r2SCAN+rVV10 predicts that a shorted capacitor of wurtzite AlN (0001) between Al(111) electrodes (8 cation planes thick, fcc Al strained to fit the film, abrupt single-domain model, polarized from bottom to top, with one N vacancy in the layer of cation plane 7 from the bottom, one per 58 Å², neutral cell, planes counted from the interface that the polarization points away from) (remark: not checked against measurements; an electrode reconstructed) has a defect-induced band shift in cation layer 7 with respect to the Fermi level of -0.82 eV and a defect-induced band shift in cation layer 8 with respect to the Fermi level of -0.18 eV.